{"compound": "bare MgO(100)", "system": "surface O atom (bonded to 4 Mg, and to W of the adsorbate; 0.5 Å above the adsorbate-free surface's top heavy atom) beside intact adsorbed W(NtBu)2(NMe2)2, coverage 0.57 per nm²", "method": "r2SCAN+rVV10", "minimum O–Mg bond length [Å]": 2.18, "longest O–Mg bond length [Å]": 2.31, "interatomic distance of the O-W bond (substrate to adsorbate) [Å]": 2.12}